{"compound": "InSr5S6", "space_group": "C2/m, #12", "method": "r²SCAN+rVV10 shifted to the HSE06 gap", "calculated E_onset − Eg [eV]": 0.08, "photon energy hν at the 10 per micron onset of direct absorption [eV]": 0.82, "α_direct at λ = 589 nm [per μm]": 0.52, "theoretical maximum power conversion efficiency of a 0.5 μm thick solar cell from direct absorption [%]": 6.0}
{"compound": "perovskite RuYO3", "method": "r2SCAN meta-GGA", "average Y Bader charge [e]": 2.23, "average Ru Bader charge [e]": 1.45, "average O Bader charge [e]": -1.23}
{"compound": "MnYSrS4", "space_group": "P-1, #2", "method": "r2SCAN meta-GGA", "Curie–Weiss θ [K]": -131}
{"compound": "TiScS3", "space_group": "C2/m, #12", "method": "r2SCAN meta-GGA", "ΔEf [eV per atom]": -1.85}
{"compound": "Zn2Ag4F9", "space_group": "C2/c, #15", "method": "r2SCAN meta-GGA", "Vzz(Zn) [×10²¹ V/m²]": -1.19, "electric field gradient asymmetry η at the zinc nucleus": 0.96, "Zn quadrupolar coupling constant CQ (absolute value) [MHz]": 3.50, "maximum zinc nuclear quadrupole resonance (NQR) frequency [MHz]": 0.931}
{"compound": "GaAuBa2Te5", "space_group": "Cmc21, #36", "method": "r²SCAN+rVV10", "plasma frequency ωp [eV]": 0.63, "rms band velocity at the Fermi level [×10⁵ m/s]": 2.02, "ρ·λ [×10⁻¹⁶ Ω m²]": 306, "lowest plasma frequency ωp [eV]": 0.16, "ωp,max [eV]": 1.01, "best-axis ρλ [×10⁻¹⁶ Ω m²]": 129}
{"compound": "TeSe", "space_group": "Pmmn, #59", "method": "r²SCAN+rVV10", "400–700 nm absorption cross section per volume of a sphere in water in the small-particle limit [μm²/μm³]": 18, "700–1350 nm absorption cross section per volume of a sphere in water in the small-particle limit [μm²/μm³]": 3.8}
{"compound": "Rb2Se2S", "space_group": "Cmc21, #36", "method": "r²SCAN+rVV10", "calculated smallest direct gap [eV]": 1.35}
{"compound": "Ba2Cu5Ga4", "space_group": "Fmmm", "method": "r2SCAN meta-GGA", "barium 5p occupation number per atom": 5.9, "barium 5p band centre (filled states only, Fermi level at zero) [eV]": -13.72, "copper 3d occupation number per atom": 9.7, "copper 3d band centre (filled states only, Fermi level at zero) [eV]": -3.22, "gallium 4s occupation number per atom": 1.4, "gallium 4s band centre (filled states only, Fermi level at zero) [eV]": -6.31}
{"compound": "ordered Y2BiAs0.5P0.5", "space_group": "P2/m, #10", "method": "r²SCAN+rVV10", "Vzz(As) [×10²¹ V/m²]": -1.53, "electric field gradient asymmetry η at the arsenic nucleus": 0.29, "As quadrupolar coupling constant CQ (absolute value) [MHz]": 11.5, "maximum arsenic nuclear quadrupole resonance (NQR) frequency [MHz]": 5.82, "Vzz(P) [×10²¹ V/m²]": -0.65, "electric field gradient asymmetry η at the phosphorus nucleus": 0.31}
{"compound": "BiSb", "space_group": "Pmma, #51", "method": "r²SCAN+rVV10", "R at λ = 450 nm [%]": 77, "R at λ = 550 nm [%]": 79, "R at λ = 633 nm [%]": 76, "R at λ = 650 nm [%]": 75}
{"compound": "InAg3Ca4", "space_group": "Pmm2, #25", "method": "r2SCAN meta-GGA", "DOS at EF [per eV per atom]": 0.66}